tetragonal Hg4Te3S [P-4m2], (001) surface, top layer a half-occupied layer of Hg, then S and, on the other side, top layer a half-occupied layer of Hg, then Te, Hg, Te, Hg and Te by r²SCAN+rVV10 => mean E_surf 0.24 J/m^2, isotropic part of the mean tensile surface stress 0.1 N/m
Sr5Cu2O8 [I4/mmm], (100) surface, ending in Sr2O2 over Sr2O2 and, on the other side, ending in SrCu2O4 over Sr2O2 by r2SCAN => mean E_surf 1.18 J/m^2, occupied surface-state level above the bulk VBM 0.42 eV, unoccupied surface-state depth (E_c − E_ss) 0.27 eV, isotropic part of the mean tensile surface stress 1.0 N/m
tetragonal Ba2Ag4In3Sn [P-4m2], (100) surface, top layer BaAg2In2, then BaAg2InSn and, on the other side, top layer BaAg2InSn, then BaAg2In2 by r2SCAN => mean E_surf 0.69 J/m^2, isotropic part of the mean tensile surface stress 0.8 N/m
rhombohedral Sr3MgPtO6 [R-3c], (01-12) surface, top layer O, then SrMg and, on the other side, top layer O, then Sr by r2SCAN => mean E_surf 1.50 J/m^2, occupied surface-state level above the bulk VBM 0.13 eV, unoccupied surface-state depth (E_c − E_ss) 2.07 eV, isotropic part of the mean tensile surface stress -0.4 N/m